{"formula": "Y4IrTe2Se", "sg": "P2/m", "xc": "r2SCAN+rVV10", "average Bader volume of Y [Å3]": 16.2, "average Bader volume of Ir [Å3]": 36.2, "average Bader volume of Te [Å3]": 40.6, "average Bader volume of Se [Å3]": 32.6}
{"formula": "La3Bi2Sb", "sg": "Immm", "xc": "r2SCAN+rVV10", "average Bader volume of La [Å3]": 25.0, "average Bader volume of Bi [Å3]": 47.1, "average Bader volume of Sb [Å3]": 46.0}
{"formula": "manganese vanadium oxide Mn2VO4", "sg": "Cm", "xc": "r2SCAN+U", "average Bader volume of Mn [Å3]": 9.4, "average Bader volume of V [Å3]": 8.7, "average Bader volume of O [Å3]": 12.8}
{"formula": "Ga2PbAt6", "sg": "R3", "xc": "r2SCAN+rVV10", "average Bader volume of Ga [Å3]": 19.0, "average Bader volume of Pb [Å3]": 29.1, "average Bader volume of At [Å3]": 52.9}
{"formula": "cobalt palladium tantalum sulfide Co2PdTa4S12", "sg": "C2/m", "xc": "r2SCAN+rVV10", "average Bader volume of Co [Å3]": 10.2, "average Bader volume of Pd [Å3]": 17.2, "average Bader volume of Ta [Å3]": 11.7, "average Bader volume of S [Å3]": 22.9}
{"formula": "potassium technetium sulfide K2Tc3S6", "sg": "C2/c", "xc": "DFT-r2SCAN", "average Bader volume of K [Å3]": 20.9, "average Bader volume of Tc [Å3]": 12.7, "average Bader volume of S [Å3]": 26.7}
{"formula": "lanthanum nickel zinc germanide La2NiZn3Ge4", "sg": "P-4m2", "xc": "DFT-r2SCAN", "average Bader volume of La [Å3]": 22.3, "average Bader volume of Ni [Å3]": 15.5, "average Bader volume of Zn [Å3]": 15.1, "average Bader volume of Ge [Å3]": 21.2}
{"formula": "Sc2SiSe", "sg": "R-3m", "xc": "DFT-r2SCAN", "average Bader volume of Sc [Å3]": 11.4, "average Bader volume of Si [Å3]": 30.0, "average Bader volume of Se [Å3]": 29.7}
{"formula": "rubidium palladium selenide RbPdSe", "sg": "C2/m", "xc": "r2SCAN+rVV10", "average Bader volume of Rb [Å3]": 28.6, "average Bader volume of Pd [Å3]": 23.1, "average Bader volume of Se [Å3]": 33.7}
{"formula": "barium gallium silicide Ba4Ga3Si", "sg": "Pmm2", "xc": "DFT-r2SCAN", "average Bader volume of Ba [Å3]": 33.3, "average Bader volume of Ga [Å3]": 36.1, "average Bader volume of Si [Å3]": 37.3}
{"formula": "nickel silver oxide Ni3AgO", "sg": "Pm-3m", "xc": "DFT-r2SCAN", "average Bader volume of Ni [Å3]": 10.8, "average Bader volume of Ag [Å3]": 16.7, "average Bader volume of O [Å3]": 7.7}
{"formula": "Ca-Zn-In compound CaZn3In", "sg": "Cmme", "xc": "DFT-r2SCAN", "average Bader volume of Ca [Å3]": 15.1, "average Bader volume of Zn [Å3]": 20.4, "average Bader volume of In [Å3]": 25.7}
{"formula": "aluminum chromium oxide Al2CrO5", "sg": "C2/c", "xc": "r2SCAN+U", "average Bader volume of Al [Å3]": 3.2, "average Bader volume of Cr [Å3]": 6.8, "average Bader volume of O [Å3]": 11.9}
{"formula": "Ca2AlMoO6", "sg": "P21/c", "xc": "r2SCAN+U", "average Bader volume of Ca [Å3]": 11.2, "average Bader volume of Al [Å3]": 3.2, "average Bader volume of Mo [Å3]": 9.1, "average Bader volume of O [Å3]": 12.4}
{"formula": "Rb2KH3", "sg": "Immm", "xc": "r2SCAN+rVV10", "average Bader volume of Rb [Å3]": 31.3, "average Bader volume of K [Å3]": 24.6, "average Bader volume of H [Å3]": 20.8}
{"formula": "Tl2InAt3", "sg": "Immm", "xc": "r2SCAN+rVV10", "average Bader volume of Tl [Å3]": 34.1, "average Bader volume of In [Å3]": 32.8, "average Bader volume of At [Å3]": 53.2}
{"formula": "Sr2AuGa3Al4", "sg": "P-4m2", "xc": "DFT-r2SCAN", "average Bader volume of Sr [Å3]": 19.1, "average Bader volume of Au [Å3]": 31.6, "average Bader volume of Ga [Å3]": 28.9, "average Bader volume of Al [Å3]": 13.5}
{"formula": "Y2Ir7", "sg": "R-3m", "xc": "DFT-r2SCAN", "average Bader volume of Y [Å3]": 14.1, "average Bader volume of Ir [Å3]": 18.4}
{"formula": "lithium magnesium uranium selenide Li3Mg2USe6", "sg": "C2/m", "xc": "DFT-r2SCAN", "average Bader volume of Li [Å3]": 4.0, "average Bader volume of Mg [Å3]": 6.1, "average Bader volume of U [Å3]": 19.1, "average Bader volume of Se [Å3]": 35.4}
{"formula": "Ca-Ag-Sn compound CaAg2Sn3", "sg": "Immm", "xc": "DFT-r2SCAN", "average Bader volume of Ca [Å3]": 14.8, "average Bader volume of Ag [Å3]": 23.7, "average Bader volume of Sn [Å3]": 28.1}
{"formula": "Tl3CeY2Te6", "sg": "C2/m", "xc": "r2SCAN+rVV10", "average Bader volume of Tl [Å3]": 32.2, "average Bader volume of Ce [Å3]": 22.8, "average Bader volume of Y [Å3]": 16.7, "average Bader volume of Te [Å3]": 44.5}
{"formula": "scandium molybdenum indium carbide Sc4Mo2In3C3", "sg": "C2/c", "xc": "DFT-r2SCAN", "average Bader volume of Sc [Å3]": 10.7, "average Bader volume of Mo [Å3]": 16.6, "average Bader volume of In [Å3]": 27.5, "average Bader volume of C [Å3]": 13.8}
{"formula": "Au-Sn-Bi compound Au8Sn3Bi3", "sg": "C2/m", "xc": "DFT-r2SCAN", "average Bader volume of Au [Å3]": 23.7, "average Bader volume of Sn [Å3]": 21.9, "average Bader volume of Bi [Å3]": 26.0}
{"formula": "SbTe2Se6", "sg": "C2/m", "xc": "r2SCAN+rVV10", "average Bader volume of Sb [Å3]": 20.2, "average Bader volume of Te [Å3]": 21.9, "average Bader volume of Se [Å3]": 30.4}